[r2SCAN] AlN (aluminium nitride) (#186), calcium on the aluminum sublattice at a threading edge dislocation with b = 1/3⟨11-20⟩, Burgers vector 1/3⟨11-20⟩, line along [0001], glide plane (1-100), core structure: 4 ring, one defect per 10.0 Å of line (remark: not checked against measurements): transition level above the bulk valence band (0/-1, at the core) = 0.71 eV, transition level above the bulk valence band (+1/0, in the bulk) = 0.11 eV, transition level above the bulk valence band (0/-1, in the bulk) = 0.57 eV
[r2SCAN] SiC (carborundum) (#186), C vacancy at the Si-core 90° basal Shockley partial, 4H polytype, Burgers vector 1/3⟨1-100⟩, line along ⟨11-20⟩, glide plane (0001), core structure: glide set, with the single-period reconstruction, one defect per 12.3 Å of line (remark: not checked against measurements): transition level above the bulk valence band (+2/+1, at the core) = 0.61 eV, transition level above the bulk valence band (+1/0, at the core) = 0.85 eV, transition level above the bulk valence band (0/-1, at the core) = 1.86 eV, transition level above the bulk valence band (+2/+1, in the bulk) = 1.23 eV, transition level above the bulk valence band (+1/0, in the bulk) = 1.44 eV, transition level above the bulk valence band (0/-1, in the bulk) = 2.24 eV
[r2SCAN] AlAs (aluminium arsenide) (#216), missing aluminum atom in the aluminum-terminated core of the 30° Shockley partial, Burgers vector 1/6⟨112⟩, line along ⟨110⟩, glide plane (111), core structure: glide set, with its core atoms paired along the line, one defect per 16.1 Å of line (remark: not checked against measurements): transition level above the bulk valence band (+3/+1, in the bulk) = 0.27 eV, transition level above the bulk valence band (+1/0, in the bulk) = 0.34 eV, transition level above the bulk valence band (0/-1, in the bulk) = 0.56 eV, transition level above the bulk valence band (-1/-2, in the bulk) = 0.85 eV, transition level above the bulk valence band (-2/-3, in the bulk) = 1.19 eV
[r2SCAN] BP (boron monophosphide) (#216), N_P substitutional defect at a 30° Shockley partial with P core, Burgers vector 1/6⟨112⟩, line along ⟨110⟩, glide plane (111), core structure: glide set, with its core atoms paired along the line, one defect per 12.8 Å of line (remark: not checked against measurements; includes the potential of a charged line, which depends on the cell): transition level above the bulk valence band (0/-1, at the core) = 0.32 eV, transition level above the bulk valence band (-1/-2, at the core) = 0.81 eV
[r2SCAN] GaAs (gallium monoarsenide) (#216), Ga-site Fe at a perfect (undissociated) screw dislocation, Burgers vector 1/2⟨110⟩, line along ⟨110⟩, core structure: glide set, reconstructed with a double period, one defect per 16.0 Å of line (remark: not checked against measurements): transition level above the bulk valence band (0/-1, at the core) = 0.25 eV, transition level above the bulk valence band (0/-1, in the bulk) = 0.48 eV